DFT results

AgTiZr [P4/mmm], on the lattice of ZrTiCu by r2SCAN-L -> density of states within about 0.2 eV of the Fermi level 0.549 states/eV per atom
CdRh [P2_13], on the lattice of RhSn by AM05 -> density of states within about 0.2 eV of the Fermi level 1.031 states/eV per atom